With r2SCAN, we obtain for MgZr3Pd12(001) surface (#123) a surface energy of 1.48 J/m².
With HSE06, we obtain for Cd4Al6O12Te (I-43m) a theoretical band gap of 3.87 eV.